CdGa24PbAs26 (R3, No. 146) by r2SCANh => formation energy -0.4 eV/atom
Zr2Ge2As (Amm2, No. 38) by r2SCAN meta-GGA => calculated band gap 0.0 eV
RuC2O2Cl2 (C2/c) by r2SCAN meta-GGA => shear modulus 5 GPa, Young's modulus 13 GPa
BaMn6O12 (C2/m, No. 12) by r2SCAN+U => largest atomic moment 3.28 μB, magnetisation 0.00 T, lead of parallel spins over the best other order -7 meV per magnetic atom
Zn9In(CN2)10 (P1, No. 1), without spin polarization by r2SCAN meta-GGA => formation energy -0.1 eV/atom
Zn5Te4Se (I-4, No. 82) by r2SCAN meta-GGA => formation energy -0.6 eV/atom
SrCd2As2 (P-3m1, No. 164) by r2SCAN meta-GGA => shear modulus 32 GPa, Young's modulus 79 GPa
ThCo(10-10) slab (P63/mmc, No. 194), without spin polarization by r2SCAN+rVV10 => surface energy 1.6 J/m2